Computed values

DFT-PBEsol gives Mg2TiGeO6 [#146] (biaxial ε∥ = +3.6%, (0001) plane) an average electron effective mass of 1.26 mₑ.
DFT-PBE gives Cd3In2GeO8 [#8] a V/N of 14 Å³/atom.
DFT-PBE predicts that GeSi3O8 [#10] (biaxial ε∥ = -1%, (001) plane) has a length of lattice vector a of 4.248 Å, a unit-cell edge length b of 2.719 Å, a c of 8.689 Å, a density of 4.713 g/cm3, an average nearest-neighbor distance ⟨dNN⟩ of 1.795 Å and a minimum first-shell coordination distance d_min of Si of 1.772 Å.
DFT (r2SCAN) predicts that Co3Mn [#221] (biaxial ε∥ = +1%, (001) plane) (remark: doubtful) has a DOS within ~0.2 eV of EF of 1.917 states/eV per atom and a Fermi velocity averaged over the Fermi surface of 2.181 10⁵ m/s.